Computed values

Calculations on MoPd2Ir (space group Cmcm) with HSE06 yield a formation energy of -0.09 eV per atom.
Calculations on Ta2IrPtCu2Al2 (space group P-4m2) with WC yield a density of states within about 0.2 eV of the Fermi level of 0.394 states/eV per atom.